## initially clean Cu(100) after adsorption of 3.9 I atoms per nm², removal of one surface atom as CuI(g), 1.01 nm² cell
RPBE//r2SCAN+rVV10 results
remark: not checked against measurements; an upper bound
removal energy (at the easiest site found, with any ligands taken from the surface): 2.97 eV

## Si0.5Ge0.5(100)-(2×1), with one H on each dimer atom, after replacing 6.5 H per nm² by Cl, removal of one surface atom as SiCl(g), 1.23 nm² cell
rev-vdW-DF2//r2SCAN+rVV10 results
remark: not checked against measurements; an upper bound; one random arrangement of the alloy
removal energy (at the easiest site found, with any ligands taken from the surface): 4.82 eV

## partially Cl-substituted Si(111):H (one H per top Si atom, 5.2 H nm⁻² exchanged for Cl), removal of one surface atom as SiCl(g), 1.15 nm² cell
RPBE//r2SCAN+rVV10 results
remark: not checked against measurements; an upper bound
removal energy (at the easiest site found, with any ligands taken from the surface): 5.03 eV

## originally adsorbate-free NiSi(010) (space group setting Pnma, shortest cell edge b) after an uptake of 10.6 F atoms/nm², removal of one surface atom as Ni(g), 1.13 nm² cell
r2SCAN+rVV10 results
remark: not checked against measurements; a rebuilt layer, which a real surface needn't reach; an upper bound; the starting surface has a lower form
removal energy (at the easiest site found, with any ligands taken from the surface): 5.66 eV